Simulation summary

Within r2SCAN meta-GGA, Y2Ti2Co15 [R-3m, rhombohedral] is found to have a volumetric mass density of 7.77 g/cc, an E_compound − E_competing phases of 27 meV atom⁻¹, a cohesive energy (E_coh) of 4.78 eV/atom and a density of states at the Fermi energy of 0.62 per eV per atom.
Cs6KPt [C2/c] was studied in r2SCAN meta-GGA (remark: with spin-orbit coupling), where its E_compound − E_competing phases equals 46 meV atom⁻¹.